- a-InGaO (In:Ga = 1:2), Ga atom (bonded to 4 O at 1.84 to 1.93 Å), sample 8, generated by quenching, no defect introduced: r2SCAN (remark: such values missed their lab check; a learned potential made the glass) quadrupole coupling C_Q of ⁷¹Ga 21.3 MHz, field-gradient asymmetry η 0.54
- a-InGaO (In:Ga = 2:1), Ga atom (bonded to 5 O; 2.47 Å from the defect) at interstitial H (charge +1; as a hydroxyl; nearest metals Ga at 2.2 Å, Ga at 2.5 Å, In at 2.7 Å, In at 2.8 Å and Ga at 2.8 Å): HSE06 on r2SCAN geometries (remark: such values missed their lab check; a learned potential made the glass) quadrupole coupling C_Q of ⁷¹Ga 21.2 MHz
- a-InGaZnO (In:Ga:Zn = 1:4:1), Ga atom (bonded to 4 O; 3.64 Å from the defect) at an O vacancy (charge 0; the missing O was bonded to 1 In, 1 Ga and 2 Zn; nearest metals Zn at 1.7 Å, In at 1.7 Å, Zn at 1.8 Å, Ga at 2.4 Å and Ga at 3.6 Å): r2SCAN (remark: such values missed their lab check; a learned potential made the glass) quadrupole coupling C_Q of ⁷¹Ga 11.2 MHz, field-gradient asymmetry η 0.40
- a-GaZnO (Ga:Zn = 1:2), Ga atom (bonded to 4 O at 1.81 to 1.87 Å), sample 3, generated by quenching, no defect introduced: HSE06 on r2SCAN geometries (remark: such values missed their lab check; a learned potential made the glass) quadrupole coupling C_Q of ⁷¹Ga -15.2 MHz
- amorphous Ga-Zn oxide (Ga:Zn = 2:1), Ga atom (bonded to 4 O; 3.76 Å from the defect) at interstitial H (charge -1; as H on metal; nearest metals Ga at 1.7 Å, Ga at 1.8 Å, Zn at 2.7 Å, Zn at 3.0 Å and Ga at 3.1 Å): LAK on r2SCAN geometries (remark: such values missed their lab check; a learned potential made the glass; usually not the lowest form at this charge) quadrupole coupling C_Q of ⁷¹Ga -18.3 MHz
- amorphous In-Ga oxide (In:Ga = 1:5), Ga atom (bonded to 5 O at 1.84 to 1.92 Å), defect-free, quenched sample 7: HSE06 on r2SCAN geometries (remark: such values missed their lab check; a learned potential made the glass) quadrupole coupling C_Q of ⁷¹Ga 17.3 MHz
- amorphous Ga-Zn oxide (Ga:Zn = 5:1), Ga atom (bonded to 5 O; 3.91 Å from the defect) at an O vacancy with one H 2.2 Å away (charge -1; as H on metal; the missing O was bonded to 2 Ga and 1 Zn; the metals nearest to the vacant site are Ga at 1.6 Å, Ga at 1.7 Å, Zn at 2.4 Å, Ga at 3.0 Å and Ga at 3.1 Å): r2SCAN (remark: such values missed their lab check; a learned potential made the glass; metals trap two of the electrons) quadrupole coupling C_Q of ⁷¹Ga -6.8 MHz, field-gradient asymmetry η 0.42
- amorphous Ga2O3, Ga atom (bonded to 4 O; to 5 O without the defect; 2.28 Å from the defect) at an O vacancy (charge +2; the missing O was bonded to 3 Ga; nearest metals Ga at 2.3 Å, Ga at 2.3 Å, Ga at 2.5 Å, Ga at 3.1 Å and Ga at 3.1 Å): LAK on r2SCAN geometries (remark: such values missed their lab check; a learned potential made the glass) quadrupole coupling C_Q of ⁷¹Ga -16.6 MHz
- a-InGaZnO (In:Ga:Zn = 2:3:1), Ga atom (bonded to 4 O at 1.81 to 1.86 Å), sample 6, generated by quenching, no defect introduced: r2SCAN (remark: such values missed their lab check; a learned potential made the glass) quadrupole coupling C_Q of ⁷¹Ga -11.1 MHz, field-gradient asymmetry η 0.22
- a-GaZnO (Ga:Zn = 1:1), Ga atom (neighbours O at 1.82, 1.84, 1.85 and 1.85 Å; nearest metal Ga at 2.94 Å; 2.8 Å from the defect) at interstitial H (charge +1; as a hydroxyl; nearest metals Ga at 2.4 Å, Zn at 2.7 Å, Ga at 2.8 Å, Zn at 2.8 Å and Ga at 3.4 Å): LAK on r2SCAN geometries (remark: such values missed their lab check; a learned potential made the glass) quadrupole coupling C_Q of ⁷¹Ga 4.7 MHz, field-gradient asymmetry η 0.30